Simulation summary

| Compound | Case | Theory | Remark | Charge state stable throughout the bandgap of single-layer MoS$_{2}$ [e] |
|---|---|---|---|---|
| H interstitial near the amorphous HfO$_{2}$/monolayer MoS$_{2}$ interface | 0.2 Å into the amorphous HfO2 from interface 1, bonded to 1 O at charge +1, bonded to 1 Hf at charge -1 | r²SCAN+rVV10 | one site in one model; shallow levels aren't counted | 1 |